Be4Si2O7(OH)2 (Cmc21) | r2SCAN shifted to the HSE06 gap | n<sub>∞</sub> 1.58 | high-frequency dielectric constant 2.48 | refractive index at a wavelength of 589 nm 1.58 | long-wavelength birefringence 0.023 | birefringence at 589 nm 0.024 | reciprocal dispersive power 95 [expt.: refractive index = 1.602 (bertrandite, at 589 nm), size of the birefringence = 0.027 (bertrandite, single crystal)]
KCaSmBr6 (P-31c) | r2SCAN+rVV10 shifted to the HSE06 gap | n<sub>∞</sub> 1.75 | high-frequency dielectric constant 3.05 | refractive index at a wavelength of 589 nm 1.78 | long-wavelength birefringence 0.013 | birefringence at 589 nm 0.013 | reciprocal dispersive power 31
AgNa<sub>3</sub>O<sub>6</sub>Sn<sub>2</sub> (C2/m) | r2SCAN shifted to the HSE06 gap | n<sub>∞</sub> 1.87 | high-frequency dielectric constant 3.49 | refractive index at a wavelength of 589 nm 1.91 | long-wavelength birefringence 0.070 | birefringence at 589 nm 0.081 | direct-transition absorption onset at α = 1 × 10⁴ cm⁻¹ 3.60 eV
C<sub>14</sub>H<sub>6</sub>CaCuN<sub>2</sub>O<sub>8</sub> (P2<sub>1</sub>/c) | r2SCAN+rVV10 shifted to the HSE06 gap | n<sub>∞</sub> 1.78 | high-frequency dielectric constant 3.18 | refractive index at a wavelength of 589 nm 1.83 | long-wavelength birefringence 0.427 | birefringence at 589 nm 0.466 | reciprocal dispersive power 25
NiOsSb<sub>2</sub>Ti<sub>2</sub> (I-42d) | r2SCAN shifted to the HSE06 gap | n<sub>∞</sub> 4.27 | high-frequency dielectric constant 18.2 | refractive index at a wavelength of 589 nm 5.51 | long-wavelength birefringence 0.020 | birefringence at 589 nm 0.120 | direct-transition absorption onset at α = 1 × 10⁴ cm⁻¹ 1.28 eV
BaSiS3 (C2/c) | r2SCAN+rVV10 shifted to the HSE06 gap | n<sub>∞</sub> 2.05 | high-frequency dielectric constant 4.20 | refractive index at a wavelength of 589 nm 2.12 | long-wavelength birefringence 0.075 | birefringence at 589 nm 0.087 | reciprocal dispersive power 21
AgCl<sub>6</sub>K<sub>2</sub>Ni (I4/m) | r2SCAN+U shifted to the HSE06 gap | n<sub>∞</sub> 2.41 | high-frequency dielectric constant 5.79 | refractive index at a wavelength of 589 nm 2.05 | long-wavelength birefringence 0.519 | birefringence at 589 nm 1.061 | direct-transition absorption onset at α = 1 × 10⁴ cm⁻¹ 1.04 eV
Li<sub>3</sub>Sc<sub>2</sub>Se<sub>6</sub>Tm (C2/m) | r2SCAN shifted to the HSE06 gap | n<sub>∞</sub> 2.56 | high-frequency dielectric constant 6.55 | refractive index at a wavelength of 589 nm 2.78 | long-wavelength birefringence 0.153 | birefringence at 589 nm 0.235 | direct-transition absorption onset at α = 1 × 10⁴ cm⁻¹ 3.04 eV
NdGdCu2O2S2 (P4mm) | r2SCAN shifted to the HSE06 gap | n<sub>∞</sub> 2.51 | high-frequency dielectric constant 6.28 | refractive index at a wavelength of 589 nm 2.65 | long-wavelength birefringence 0.107 | birefringence at 589 nm 0.143 | reciprocal dispersive power 13
C<sub>5</sub>H<sub>8</sub>AgBrN<sub>2</sub> (C2/m) | r2SCAN+rVV10 shifted to the HSE06 gap | n<sub>∞</sub> 1.82 | high-frequency dielectric constant 3.31 | refractive index at a wavelength of 589 nm 1.87 | long-wavelength birefringence 0.122 | birefringence at 589 nm 0.106 | reciprocal dispersive power 21
Pb2CeF8 (C2/m) | r2SCAN+rVV10 shifted to the HSE06 gap | n<sub>∞</sub> 1.88 | high-frequency dielectric constant 3.54 | refractive index at a wavelength of 589 nm 1.97 | long-wavelength birefringence 0.057 | birefringence at 589 nm 0.095 | direct-transition absorption onset at α = 1 × 10⁴ cm⁻¹ 2.84 eV
KPS<sub>4</sub>Sr (Pnma) | r2SCAN+rVV10 shifted to the HSE06 gap | n<sub>∞</sub> 2.04 | high-frequency dielectric constant 4.16 | refractive index at a wavelength of 589 nm 2.10 | long-wavelength birefringence 0.012 | birefringence at 589 nm 0.015 | reciprocal dispersive power 23
CoMnO3 (C2/m) | r2SCAN+U shifted to the HSE06 gap | n<sub>∞</sub> 2.60 | high-frequency dielectric constant 6.74 | refractive index at a wavelength of 589 nm 3.09 | long-wavelength birefringence 0.150 | birefringence at 589 nm 0.383 | direct-transition absorption onset at α = 1 × 10⁴ cm⁻¹ 2.07 eV
AgBiO<sub>2</sub> (P2<sub>1</sub>/m) | r2SCAN+rVV10 shifted to the HSE06 gap | n<sub>∞</sub> 2.42 | high-frequency dielectric constant 5.88 | refractive index at a wavelength of 589 nm 2.56 | long-wavelength birefringence 0.136 | birefringence at 589 nm 0.168 | reciprocal dispersive power 13
Br<sub>6</sub>CdGa<sub>2</sub> (C2/c) | r2SCAN+rVV10 shifted to the HSE06 gap | n<sub>∞</sub> 2.00 | high-frequency dielectric constant 4.00 | refractive index at a wavelength of 589 nm 2.07 | long-wavelength birefringence 0.031 | birefringence at 589 nm 0.035 | reciprocal dispersive power 18
thiospinel CuFeRh<sub>4</sub>S<sub>8</sub> | r2SCAN shifted to the HSE06 gap | n<sub>∞</sub> 4.07 | high-frequency dielectric constant 16.5 | refractive index at a wavelength of 589 nm 3.38 | direct-transition absorption onset at α = 1 × 10⁴ cm⁻¹ 1.31 eV | calculated offset of the absorption onset above the band gap 0.03 eV | direct-transition absorption onset at α = 10 × 10⁴ cm⁻¹ 1.33 eV